First-principles data

Q: What does harmonic transition-state theory on RPBE//rev-vdW-DF2 give for the reaction of adsorbed HF with adsorbed O to form adsorbed OH and adsorbed F on rhodium (211) (remark: a lower minimum lies just before the saddle)?
A: The log10 k_fwd (s⁻¹ per site, unit coverages) at 200 °C is 11.1, the log10 k_fwd (s⁻¹ per site, unit coverages) at 300 °C is 11.1 and the log10 k_fwd (s⁻¹ per site, unit coverages) at 400 °C is 11.1.

Task: estimate the harmonic transition-state theory on RPBE//rev-vdW-DF2 result for C–N bond cleavage in chemisorbed CN, leaving C and N adatoms on Ir(111).
Answer: log10 of the forward rate coefficient in s⁻¹ at 200 °C -4.9, log10 of the forward rate coefficient in s⁻¹ at 300 °C -1.9, log10 of the forward rate coefficient in s⁻¹ at 400 °C 0.2 and log10 of the reverse rate constant in s⁻¹ at 300 °C, per site at unit coverages -3.4

Q: What does harmonic transition-state theory on r²SCAN+rVV10//rev-vdW-DF2 give for the reaction Ru(tmm)(CO)3* → Ru(CH2C(CH)CH2)(CO)3* + H* on Al-terminated RuAl(100) precovered with 1.9 tmm per nm² (1.61 nm² cell, tmm: trimethylenemethane) (remark: the same calculation in rev-vdW-DF2 missed its lab check on clean surfaces' barriers; may be too fast, as any rise to the separated fragments isn't counted)?
A: The log10 of the forward rate coefficient in s⁻¹ at 200 °C is 2.0, the log10 of the forward rate coefficient in s⁻¹ at 300 °C is 3.9 and the log10 of the forward rate coefficient in s⁻¹ at 400 °C is 5.3.

Task: estimate the harmonic transition-state theory on optB88-vdW//rev-vdW-DF2 result for the splitting of CH2NH* into CH2* and NH* on the NiSi2(111) surface with silicon as the outermost layer (remark: the same calculation in rev-vdW-DF2 missed its lab check on barriers).
Answer: log10 of the forward rate coefficient in s⁻¹ at 200 °C -2.3, log10 of the forward rate coefficient in s⁻¹ at 300 °C 0.4, log10 of the forward rate coefficient in s⁻¹ at 400 °C 2.3, log10 of the reverse rate constant in s⁻¹ at 300 °C, per site at unit coverages 3.8 and log10 of the reactive sticking coefficient at 300 °C -4.9